Within hybrid DFT (HSE06), AlMnPt₂ [Cmmm] (remark: not the ground state) is found to have a longitudinal sound speed in the polycrystalline material of 4.720 km/s, a polycrystalline transverse sound velocity of 2.538 km/s and an elastic-constant Debye temperature T_D of 344.0 K. Within hybrid DFT (HSE06), NOScV [P4/mmm] is found to have an atomic volume of 11 Å3/atom. YAgSe2 [R-3m] was studied in DFT (r2SCAN), where its enthalpy of formation equals -1.4 eV per atom. Within evGW0@PBEsol, Cs₂F₆Si [Fm-3m] (-2% isotropic strain within the (111) plane) is found to have a computed direct band gap of 11.53 eV.